{"compound": "Ga₂MoHf", "space_group": "Pnma", "method": "r2SCAN", "plasma frequency ωp [eV]": 2.80, "root mean square (RMS) electron velocity on the Fermi surface [×10⁵ m/s]": 3.53, "bulk resistivity × electron mean free path [×10⁻¹⁶ Ω m²]": 24.2, "min. plasma freq. [eV]": 2.18, "maximum plasma frequency [eV]": 3.08, "ρλ product along the best axis [×10⁻¹⁶ Ω m²]": 20.4}